First-principles data

CuNa₂RbSe₂ (No. 107); DFT-PBEsol; RI at 193 nm 1.317; extinction coefficient at 193 nm 1.294; orientationally averaged refractive index in the long-wavelength limit 2.000